formula	symmetry	system	method	nuclear quadrupole coupling constant (NQCC) of gallium-69 [MHz]	spin-up minus spin-down electron count in the atom's Voronoi cell [electrons]
wurtzite GaN	P63mc	Tc on Ga's site, charge +1, spin 1/2, about Cs symmetry, nucleus: Ga with 4 N at 1.94 to 1.98 Å, 3.26 Å from the atom with the most spin	r2SCAN on HSE06 geometries	11.1	0.008
beta-gallium oxide	C2/m	hafnium-on-gallium substitution adjacent to a calcium-on-gallium substitution, charge +1, spin 1/2, on the Ga site with 6 O at a mean 2.00 Å and the Ga site with 6 O at a mean 2.00 Å, about C1 symmetry, nucleus: Ga with 4 O at 1.80 to 1.91 Å, 1.91 Å from the atom with the most spin	r2SCAN on HSE06 geometries	32.7	-0.006